DFT results

When the (11-20) surface plane of ScSbS3 in R3c is calculated with r2SCAN, the surface formation energy is 0.38 J/m².